Calculated properties

the AlMn2AgTe4(102) surface (I-42m) was studied in r²SCAN+rVV10, where its ionization potential (IP) equals 5.62 eV.